Simulation summary

## CH2 adsorbed on Ru(0001) precovered with 1.3 PhEt per nm², 1.59 nm² cell, PhEt: ethylbenzene
RPBE//rev-vdW-DF2 results
remark: the same calculation in rev-vdW-DF2 missed its lab check on clean surfaces; the clean surface's cell may differ in width
change in adsorption energy relative to the clean surface (positive = weaker binding): 0.07 eV

## Ir(C₂H₄)₂(C5H7O2) on NH-precovered Ir(211) (7.7 NH per nm²), 1.82 nm² cell, acac: acetylacetonate
rev-vdW-DF2 results
remark: this method missed its lab check on clean surfaces; it may split as it lands; it binds differently on the clean surface
change in adsorption energy relative to the clean surface (positive = weaker binding): 1.74 eV

## SiH₃* on Co/Si-terminated CoSi(100) bearing 3.2 pre-adsorbed N,N′-dimethylacetamidinate (Me-amd) ligands per nm², 1.56 nm² cell, Me-amd: N,N'-dimethylacetamidinate
optB88-vdW//rev-vdW-DF2 results
remark: the same calculation in rev-vdW-DF2 missed its lab check on clean surfaces; the layer has a lower arrangement that the search missed; the clean surface's cell may differ in width
change in adsorption energy relative to the clean surface (positive = weaker binding): 0.23 eV

## SiHI₂ adsorbed on Si-terminated IrSi(011) (axes b < a < c) precovered with 5.1 F per nm², cell cross-section 1.57 nm^2
r²SCAN+rVV10//rev-vdW-DF2 results
remark: the same calculation in rev-vdW-DF2 missed its lab check on clean surfaces; an adsorbed state may be short-lived
change in adsorption energy relative to the clean surface (positive = weaker binding): 0.12 eV

## adsorbed CH₃CH₂OH on Rh(111) with preadsorbed CH₂CHCH₂ at 3.0 per nm², cell cross-section 1.01 nm^2
RPBE//rev-vdW-DF2 results
remark: the same calculation in rev-vdW-DF2 missed its lab check on clean surfaces; it binds differently on the clean surface
change in adsorption energy relative to the clean surface (positive = weaker binding): 0.28 eV

## MoO2(acac)2 adsorbed on Mo(321) precovered with 7.8 H per nm², 1.67 nm² cell, acac: acetylacetonate
optB88-vdW//rev-vdW-DF2 results
remark: the same calculation in rev-vdW-DF2 missed its lab check on clean surfaces; an adsorbed state may be short-lived
change in adsorption energy relative to the clean surface (positive = weaker binding): 0.90 eV

## SiHCl₃ on Si-terminated Mo₃Si(110) with a preadsorbed N(CH₃)₂ density of 3.7 × 10¹⁴ cm⁻², cell cross-section 1.35 nm^2
optB88-vdW//rev-vdW-DF2 results
remark: the same calculation in rev-vdW-DF2 missed its lab check on clean surfaces; the search may have missed a lower arrangement of the layer; it binds differently on the clean surface
change in adsorption energy relative to the clean surface (positive = weaker binding): 0.08 eV

## AlI₃ adsorbed on the mixed aluminum/rhodium-terminated (110) face of RhAl already carrying 15.8 aluminum adatoms per square nanometer, cell cross-section 1.01 nm^2
RPBE//rev-vdW-DF2 results
remark: the same calculation in rev-vdW-DF2 missed its lab check on clean surfaces; the surface itself rearranges; an adsorbed state may be short-lived; it may split as it lands; the clean surface was searched harder than the layer
change in adsorption energy relative to the clean surface (positive = weaker binding): 0.24 eV

## Ti(N(CH3)2)3Cp adsorbed on Si-terminated C54-TiSi2(111) precovered with 7.7 CH3 per nm², 1.82 nm² cell
rev-vdW-DF2 results
remark: this method missed its lab check on clean surfaces; it binds differently on the clean surface
change in adsorption energy relative to the clean surface (positive = weaker binding): 0.60 eV

## AlH(CH3) adsorbed on Al/Sc-terminated Al3Sc(111) precovered with 2.5 (MeCp) per nm², cell cross-section 2.03 nm^2
rev-vdW-DF2 results
remark: this method missed its lab check on clean surfaces; the surface itself rearranges; an adsorbed state may be short-lived; may include a further rebuilding of the surface; the clean surface's cell may differ in width
change in adsorption energy relative to the clean surface (positive = weaker binding): 0.20 eV

## MoF6 adsorbed on Si-terminated tetragonal MoSi2(112) precovered with 7.3 F per nm², 1.24 nm² cell
optB88-vdW//rev-vdW-DF2 results
remark: the same calculation in rev-vdW-DF2 missed its lab check on clean surfaces; the surface itself rearranges; the layer rearranges into a higher form than its reference, and a lower one may exist; a ligand has nearly left the adsorbed molecule; may include a further rebuilding of the surface
change in adsorption energy relative to the clean surface (positive = weaker binding): 1.44 eV

## SiH₂Cl₂ on Si-terminated TaSi₂(10-12) with a preadsorbed CH₃ density of 7.9 × 10¹⁴ cm⁻², cell cross-section 1.53 nm^2
optB88-vdW//rev-vdW-DF2 results
remark: the same calculation in rev-vdW-DF2 missed its lab check on clean surfaces; the surface itself rearranges; an adsorbed state may be short-lived; it may split as it lands; the layer has a lower arrangement that the search missed; it binds differently on the clean surface
change in adsorption energy relative to the clean surface (positive = weaker binding): 0.25 eV

## SiH3SiH2SiH2 adsorbed on Si-terminated CoSi2(111) precovered with 1.8 PF3 per nm², 1.12 nm² cell
r²SCAN+rVV10//rev-vdW-DF2 results
remark: the same calculation in rev-vdW-DF2 missed its lab check on clean surfaces; a pose with a barely broken bond is lower; an adsorbed state may be short-lived
change in adsorption energy relative to the clean surface (positive = weaker binding): -0.06 eV

## CH3 adsorbed on Al-terminated RuAl(100) precovered with 2.5 acac per nm², 1.61 nm² cell, acac: acetylacetonate
optB88-vdW//rev-vdW-DF2 results
remark: the same calculation in rev-vdW-DF2 missed its lab check on clean surfaces; the clean surface's cell may differ in width
change in adsorption energy relative to the clean surface (positive = weaker binding): 0.01 eV

## SiH3SiHSiH3 adsorbed on Ru/Si-terminated CsCl-type RuSi(110) precovered with 3.1 PF3 per nm², cell cross-section 0.97 nm^2
RPBE//rev-vdW-DF2 results
remark: the same calculation in rev-vdW-DF2 missed its lab check on clean surfaces; an adsorbate has partly split; an adsorbed state may be short-lived; a bond is so stretched that an adsorbate may be little more than its pieces
change in adsorption energy relative to the clean surface (positive = weaker binding): 1.55 eV

## Al(CH3)2 adsorbed on Al-terminated Al3Ti(110) precovered with 17.1 Al per nm², 1.4 nm² cell
rev-vdW-DF2 results
remark: this method missed its lab check on clean surfaces; an adsorbed state may be short-lived
change in adsorption energy relative to the clean surface (positive = weaker binding): 0.28 eV